With r2SCAN+rVV10, for the best-conducting or the mean polarisation, we obtain for Ca2AcCu3O6 (space group C2/m) a photon energy at which transitions between bands give an ε2 of 1 for the best-conducting or the mean polarisation of 2.27 eV and an energy of the lowest plasmon for the best-conducting or the mean polarisation of 1.97 eV. Calculations on SrCu (space group P63/mmc) with linear response in PBEsol yield an electron-phonon coupling λ of 0.15. Calculations on ThBi<sub>2</sub> (space group P4/nmm) with DFT-PBEsol yield a ratio of the highest to the lowest resistivity by direction of 2.39, a phonon-limited resistivity at 300 K along the best direction of 13.79 μΩ cm and a resistivity at 300 K of a square wire 8 nm wide of 38.3 μΩ cm. Calculations on BaCu<sub>2</sub>As<sub>4</sub> (space group I4/mmm) (no spin) with DFT-r2SCAN yield a density of 5.92 g/cm³, a cohesive energy of 3.44 eV/atom and a states at Fermi level of 0.26 per eV per atom. Calculations on KSrTaO<sub>4</sub> (space group P4/nmm) with r2SCAN+rVV10 yield a density of 5.97 g/cm³ and a cohesive energy of 6.28 eV/atom. With DFT-r2SCAN, we obtain for V<sub>3</sub>H<sub>2</sub> (space group C2/m) a density of 5.89 g/cm³, an energy above competing phases of 25 meV/atom, a cohesive energy of 3.94 eV/atom and a states at Fermi level of 0.52 per eV per atom. Calculations on NaBa<sub>3</sub>SbO<sub>6</sub> (space group R-3c) with DFT-HSE06 yield a volume of 16.5 Å³ per atom. With DFT-r2SCAN, we obtain for LuPd2Si2 (space group I4/mmm) a share of sunlight that a flat surface absorbs of 39 %, a plasmonic quality −ε1/ε2 at 633 nm of 0.45, a reflectance at 633 nm of 59 %, a transmittance of daylight through a film 10 nm thick of 40 %, a contrast of the reflectance between polarisations at 633 nm of 19 points and a mean ε2 of the transitions between bands from 800 to 2500 nm of 27.2. Calculations on MoPo<sub>2</sub>Se<sub>2</sub> (space group P-6m2) with r2SCAN+rVV10 yield a formation energy of -0.31 eV per atom. With r2SCAN+rVV10, we obtain for magnesium indium telluride (MgIn<sub>2</sub>Te<sub>4</sub>) (space group I-4) (remark: without LO-TO splitting) a highest zone-center phonon of 262 cm⁻¹. Calculations on BaSbO<sub>3</sub> (space group R-3) with r2SCAN with independent particles and G0W0's gap, where absorption reaches 1 per μm (remark: by direct transitions alone, 1.21 eV above the indirect gap) yield a photon energy at which absorption reaches 1 per μm of 3.01 eV. Calculations on Ti<sub>4</sub>MoRuB<sub>4</sub> (space group P4/m) with DFT-r2SCAN yield a density of 6.42 g/cm³, an energy above competing phases of 34 meV/atom, a cohesive energy of 6.39 eV/atom and a states at Fermi level of 0.26 per eV per atom. Calculations on AcGeTe<sub>4</sub> (space group Pmn2<sub>1</sub>) (wavelength: 633, thickness: 10) with r2SCAN+D4, for the best-conducting or the mean polarisation yield an energy of the lowest plasmon for the best-conducting or the mean polarisation of 15.52 eV. Calculations on Li2CaC6P (space group P3m1) (wavelength: 633, thickness: 10) with PBE, from the optical spectrum yield a plasma energy of the free electrons of 3.92 eV. With DFT-r2SCAN, we obtain for Ta<sub>2</sub>Ni<sub>3</sub>Pt<sub>3</sub> (space group P2<sub>1</sub>/m) a density of 16.72 g/cm³, a cohesive energy of 6.43 eV/atom and a states at Fermi level of 0.43 per eV per atom. With r2SCAN+rVV10, we obtain for LiPo (space group P-6m2) a magnetic moment of 0.00 μB per atom. With PBEsol, with the gap widened to HSE06's, we obtain for LaHSe (space group P-6m2) (carriers: holes) an electronic permittivity with the gap widened to HSE06's of 7.1 and a static permittivity with the gap widened to HSE06's of 13.2. With DFT-HSE06, we obtain for Cs2SnSbAs (space group C2/m) a calculated least direct gap of 1.58 eV. Calculations on ScB<sub>2</sub>C<sub>2</sub> (space group Pmc2<sub>1</sub>) with DFT-r2SCAN yield a magnetic moment of 0.00 μB per atom. Calculations on Pd<sub>3</sub>ZnSb<sub>8</sub> (space group R-3) with DFT-r2SCAN yield a density of 7.96 g/cm³, an energy above competing phases of 64 meV/atom, a cohesive energy of 3.06 eV/atom and a states at Fermi level of 0.49 per eV per atom. Calculations on TlInTe (space group P3m1) with r2SCAN+rVV10 yield a density of 7.55 g/cm³, a cohesive energy of 2.78 eV/atom and a states at Fermi level of 0.116 per eV per atom. Calculations on K<sub>2</sub>MgSnI<sub>6</sub> (space group P312) with r2SCAN+rVV10 yield a change of the mean refractive index with pressure of 82.06 10⁻³ per GPa, a largest stress-optic coefficient of 43.44 per TPa, a largest acousto-optic figure of merit for longitudinal sound of 314 10⁻¹⁵ s³/kg and a largest Brillouin figure n⁷p²/ρv of 798.7 10⁻⁹ m² s/kg. With r2SCAN+rVV10, we obtain for CsBi2CuS4 (space group Cmc21) a calculated band gap of 0.70 eV. Calculations on LiMgPt<sub>2</sub>Sb<sub>2</sub> (space group P-4m2) with DFT-r2SCAN yield a formation energy of -0.72 eV per atom.